Simulation summary

Within r²SCAN, Nb6CN5 in P-6m2, hexagonal is found to have a lattice parameter a of 2.970 Å and a cell length c of 17.22 Å.